Calculated properties

According to rev-vdW-DF2, SnMo3S6Te2 in P3m1 has an energy of formation of -0.55 eV/atom.

At the SevenNet-l3i5 (machine-learned potential) level, NdTeF in P4/nmm shows an energy of formation of -2.63 eV/atom.

At the RPA@r2SCAN level, CaAgS2 in P4/mmm shows an energy of formation of -1.17 eV/atom.

According to optB88-vdW, SnSiP2 in I-42d has an energy of formation of 0.01 eV/atom.

According to vdW-DF2, FrCrF6 in R-3m (spins ferromagnetic) (remark: doubtful: it includes the strain energy of another functional's geometry) has an energy of formation of -2.68 eV/atom.

According to RPA@r2SCAN, CN in F-43m has an energy of formation of 2.55 eV/atom.

According to PBEsol, PbRhO3 in P63/mmc (remark: doubtful: two programs disagree under PBEsol) has an energy of formation of -0.85 eV/atom.

According to r2SCAN, Ti2Ni5 in R-3m has an energy of formation of 0.09 eV/atom.